DFT results

| compound | symmetry | method | result |
|---|---|---|---|
| B2 Ti1 W2 | P4/mbm, No. 127 | r2SCAN | DOS within ~0.2 eV of EF 0.206 states/eV per atom |
| nickel monosilicide (NiSi) | C2/m, No. 12 | PBEsol | DOS within ~0.2 eV of EF 0.402 states/eV per atom; average electron speed at the Fermi level 7.723 10⁵ m/s |